Calculations on the band of the bend of OH bonded to Hf (one mode per cell) at the reacting site before the step O-H* + AlMe3 → O-AlMe2* + CH4 on hydroxylated m-HfO2(-111) (2.3 terminal OH and 2.3 μ-OH per nm²) (supercell cross-section 1.3 nm²) with GGA-PBEsol (remark: such values missed their lab check in r2SCAN+rVV10) yield a vibrational frequency in the harmonic approximation of 685 cm⁻¹.
Calculations on an O atom (bonded to 1 In and 2 Ga; 3.46 Å from the defect) at interstitial H (charge -1; as H on metal; nearest metals Ga at 1.5 Å, Ga at 2.8 Å, Ga at 3.0 Å, Ga at 3.3 Å and In at 3.4 Å) in a-InGaO (In:Ga = 1:2) with HSE06 on r²SCAN geometries (remark: such values missed their lab check; a learned potential made the glass; usually not the lowest form at this charge) yield a C_Q(¹⁷O) of 4.95 MHz.
With r²SCAN, we obtain for an O vacancy with 2 H atoms added near the interface between amorphous SiO2 and β-Ga2O3(-201) (at a depth of 1.0 Å inside the β-Ga2O3, measured from interface 1) (remark: one site in one model; includes a wider rearrangement of the stack; its depth differs with its charge; not checked against measurements) a passivation reaction energy (negative if exothermic) exchanging atoms with H2 molecules (Fermi level at mid-gap of β-Ga2O3) of -0.70 eV.
With r²SCAN, we obtain for a free-standing 3.08 nm thick (100) film of TaN [Fm-3m] (14 atomic layers, 300 K, current along [011]) (remark: not checked against measurements; partly reconstructed from the ideal cut) a ballistic-limit G/W (chemical potential shift Δμ = -0.2 eV) of 55.9 G₀/nm, a ballistic-limit G/W (chemical potential shift Δμ = -0.1 eV) of 57.9 G₀/nm, a ballistic-limit G/W (chemical potential shift Δμ = +0.1 eV) of 59.2 G₀/nm and a ballistic-limit G/W (chemical potential shift Δμ = +0.2 eV) of 58.7 G₀/nm.
Calculations on a C atom (in C2H6Ga; bonded to 3 H and Ga; one of 2 alike) of the adsorbed product of the step N-H* + GaMe3 → N-GaMe2* + CH4 on (111)-oriented TiN with one NH on every N site of the next growth layer (adsorbed at a surface density of 1.08 × 10¹⁴ per cm²) with RPBE ΔSCF on r²SCAN+rVV10 geometries (remark: not checked against measurements; an idealized termination; the product may have lower forms; the hole is probably overscreened in this small cell) yield a work-function-corrected C 1s BE shift (adsorbate-free surface Φ added) relative to C coordinated to 3 H and one Ga in trimethylgallium (TMG) vapor of -2.75 eV.
Calculations on the bimolecular gas-phase exchange Al(CH3)2Cl + TiCl4 → Al(CH3)Cl2 + Ti(CH3)Cl3 with ωB97X-D3(BJ) yield a r(Al–Cl) for the bond formed in the first product of 2.09 angstrom, a BO_Mayer(Al–Cl) of the new bond in product 1 of 1.21, a Hirshfeld atomic charge of aluminum in product 1 of 0.56 e, a length of the newly formed Ti–C bond in the second product of 2.01 angstrom, a Mayer bond order (MBO) of the newly formed Ti–C bond in the second product of 1.20 and a partial atomic charge of titanium in the second product (Hirshfeld method) of 0.45 e.
With r²SCAN, we obtain for a N–vacancy defect pair (N_O–V_O) in rhombohedral LaAlO3 [R-3c] (charge +3, atom: N with 1 O at 1.64 Å, 2 Al at 1.87 to 2.21 Å and 4 La at 2.61 to 3.00 Å, part of the defect) a net Bader charge on N in the ground state of -1.24 e.
Calculations on an In atom (bonded to 6 O; 3.60 Å from the defect) at an O vacancy holding two H (charge 0; as two H on metals; the missing O was bonded to 2 In and 2 Zn; nearest metals Zn at 2.0 Å, In at 2.1 Å, Zn at 2.5 Å, In at 2.7 Å and In at 3.4 Å) in a-InZnO (In:Zn = 1:1) with r²SCAN (remark: not checked against measurements; a learned potential made the glass; the structure isn't a minimum in HSE06; with the core hole its sign may differ) yield an initial-state ΔBE(In 1s) vs. the In mean in the defect-free film of -0.49 eV and an In 1s binding energy shift without final-state effects, relative to the same atom in the absence of the defect of -0.21 eV.
With r²SCAN on HSE06 geometries, we obtain for a Ga–F defect pair (Ga_In–F_i) in bixbyite In2O3 (0 charge state, spin-1/2, at the In site with 6 O neighbors at an average distance of 2.18 Å, near-C1 symmetry) a net unpaired spin on all fluorine atoms combined of 0.06 electrons, a net unpaired spin on all gallium atoms combined of -0.01 electrons, a net unpaired spin on all indium atoms combined of -0.01 electrons and a net unpaired spin on all oxygen atoms combined of 0.96 electrons.
Calculations on H_O (one H on an O site) in amorphous In-Sn-Zn oxide with In:Sn:Zn = 4:1:1 (defect charge -1, H bridging two In at 1.90 and 2.27 Å, H to nearest O 2.57 Å) with r²SCAN (remark: a learned potential made the glass; this method's wavenumbers just missed their lab check) yield a highest harmonic wavenumber of H of 1132 cm⁻¹ and a QTAIM charge of H of -0.47 e.
With PBE0-D3(BJ)/SMD//B3LYP-D4 with 12 explicit outer waters, we obtain for the one-electron reduction of aqueous [TiF2(H2O)4]²⁺ to [TiF2(H2O)4]⁺ (remark: the method's mean absolute error on like measurements is 0.19 V) a standard reduction potential E° versus the standard hydrogen electrode of 0.46 V.
With HSE, we obtain for a Bi substitutional on Zn (Bi_Zn) in cubic ZnTe [F-43m] (lowest-energy configuration for each charge state) (remark: not checked against measurements) a lowest eigenvalue of the elastic dipole tensor in charge state 0 (positive for lattice expansion) of 6.4 eV, an intermediate eigenvalue of the elastic dipole tensor in charge state 0 (positive for lattice expansion) of 9.1 eV and a largest principal value of the elastic dipole tensor in charge state 0 (positive for lattice expansion) of 9.1 eV.
Calculations on initially bare bixbyite-type Y2O3(111) after O → 2 Br exchange at 0.5 O sites per nm² (1.94 nm^2 surface supercell) with r²SCAN+rVV10 yield an initial mean Bader charge of surface Y later bonded to 1 added Br of 2.19 e, a mean QTAIM (Bader) atomic charge of surface Y in the modified surface, 1 added Br attached of 2.19 e, a mean d(Y–O) of intact back bonds, pre-modification, surface Y receiving 1 added Br of 2.277 angstrom and a post-modification average Y–O back-bond distance (unbroken bonds) at surface Y sites with 1 added Br of 2.263 angstrom.
With binary-encounter-Bethe (BEB) theory on G0W0 levels//ωB97X-D3(BJ), we obtain for gaseous Si(iBu)F2 (name: difluoro(isobutyl)silicon) (remark: not checked against measurements) an electron energy at which the ionization cross section peaks of 82 eV.
With r²SCAN+rVV10, we obtain for the reaction AsH3(g) + CH3* → AsH2* + CH4(g) (exchange with a surface group; the molecule's H atom bonds to the surface group's C atom, and the rest of the molecule stays on the surface) at a surface In atom on otherwise clean InP(111)A-2×2 (H* on an P next to the site, 1.80 nm² cell) (remark: not checked against measurements) a forward reaction barrier from the adsorbed state of 0.80 eV, an apparent activation energy (TS relative to the separated reactants) of 0.33 eV and a reverse activation energy from the adsorbed products of 1.67 eV.
Calculations on tetragonal (P42/nmc) Hf0.5Zr0.5O2 with Ge on 6.25% of the cation sites and Ce on 6.25% of the cation sites (stress-free, one quasi-random Hf14Zr14Ge2Ce2O64 cell) with GGA-PBEsol (remark: the same calculation in r2SCAN+rVV10 missed its lab check; functionals disagree widely) yield a direction-averaged clamped-strain static permittivity of 34.3, a smallest principal component of the clamped static dielectric tensor of 30.9, a middle principal static relative permittivity at fixed strain of 31.7 and a highest principal static relative permittivity at constant strain of 40.2.